First-principles data

[HSE06] inverse spinel Zn2SnO4 (Imma): lattice thermal conductivity (LTC) along the highest-LTC direction, HSE06-BTE, 300 K = 14.38 W m-1 K-1
[DD-RSH-CAM with spin-orbit coupling] BaTiO3 (Amm2): computed bandgap energy = 4.7 eV [measured: BaTiO3 (P4mm): band gap = 3.2 eV (undoped)]